DFT results

When the reactant-side complex (gas-phase ligand exchange, IrCl3 + SiH2I2 → IrCl2I + SiH2ClI) (triplet) is calculated with ωB97X-D3(BJ), the r(Si–Cl) for the bond made in the reaction is 3.24 angstrom and the Mayer bond index of the Si-Cl bond that the reaction creates is 0.07.

We ran HSE06 on r2SCAN geometries on an O atom (bonded to 1 Ga and 2 Zn; to 2 Ga and 2 Zn without the defect; 2.16 Å from the defect) at an O vacancy holding one H (charge +1; as H on metal; the missing O was bonded to 2 Ga and 2 Zn; nearest metals Ga at 2.2 Å, Zn at 2.4 Å, Ga at 2.4 Å, Zn at 2.6 Å and Ga at 3.5 Å) in amorphous Ga-Zn-O with Ga:Zn = 2:1 (remark: such values missed their lab check; a learned potential made the glass) and found that its ¹⁷O quadrupole coupling constant (C_Q) is -4.53 MHz.

When AlSb (F-43m) with C on 1.56% of the Sb sites (2.7×10²⁰ cm⁻³) (periodic array of neutral dopants, at the undoped r2SCAN+rVV10 lattice, no spin-orbit coupling) is calculated with TASK on r2SCAN geometries (remark: not checked against measurements), the E$_{V}$ − E$_{F}$ (undoped host with the same number of holes in jellium) is 0.115 eV.

We ran HSE06 on N on O's site near the interface of amorphous HfO2 on amorphous InGaZn4O7 (0.2 Å into the amorphous InGaZn4O7 from interface 2, at a site bonded to 2 Hf + 1 Zn) (remark: one site in one model) and found that its net magnetic moment (spin only) in charge state 0 is 1 μB, its N–Zn bond length, the shortest bond of the N atom, in charge state 0 is 1.999 angstrom, its net atomic charge on the N atom from IAO population analysis, charge state 0 is -0.89 e and its max. Hirshfeld spin per atom (N, q = 0) is 0.71 μB.